| Formula | Space group | Method | Remark | Energy relative to the P3m1 structure [meV/atom] |
|---|---|---|---|---|
| ordered Si<sub>0.5</sub>Sn<sub>0.5</sub> | P6<sub>3</sub>mc | GFN1-xTB (tight binding) | - | 4.53 |
| PbHgSe2 | P-3m1 | SCAN | doubtful: it includes the strain energy of another functional's geometry | 93.59 |